{"formula": "Ag2Zn2InGaS6", "sg": "P1", "xc": "HSEsol", "remark": "doubtful: it includes the strain energy of another functional's geometry", "ΔH_mix relative to AgZnGaS3 (Cm) and AgZnInS3 (Cm) [meV per atom]": 1.789}